We ran HSE06-D3(BJ)//r2SCAN+rVV10 on a neutral Y atom on Al's site in H-covered AlN(0001)-2×2 with N adatoms (1.00 nm² cell) (remark: its k-points omit Γ, so the gap may be too wide) and found that its calculated gap of the thin slab with its surface states (with Y in the top atomic layer (a covered site)) is 3.68 eV, its highest occupied level of the slab (with Y in the top atomic layer (a covered site), relative to vacuum) is -6.14 eV, its lowest unoccupied level of the slab (with Y in the top atomic layer (a covered site), relative to vacuum) is -2.46 eV, its calculated gap of the thin slab with its surface states (with Y in the top atomic layer (a site that bears an adatom)) is 4.39 eV, its highest occupied level of the slab (with Y in the top atomic layer (a site that bears an adatom), relative to vacuum) is -5.83 eV and its lowest unoccupied level of the slab (with Y in the top atomic layer (a site that bears an adatom), relative to vacuum) is -1.44 eV.